formula & space group & system & theory & displacement Δz from the ideal bulk site along the outward normal of the vicinal surface [angstrom] & mean bond strain with respect to the bulk crystal [%] & mean energy of the filled d states (E_F set to zero) [eV] & site-resolved magnetic moment [Bohr magnetons] \\
\hline
cobalt (Co) & Fm-3m & step along [010] on the (100) surface, unreconstructed, one layer high, from the vicinal (501) surface with terraces 8.7 Å wide, for the Co atom with 6 neighbours within 2.94 Å & PBEsol & -0.12 & -3.0 & -2.08 & 1.90 \\